Calculated properties

GGA-PBEsol run on molybdenum ditelluride, 2D sheet (remark: doubtful) finished: electron effective mass = 0.57 m_e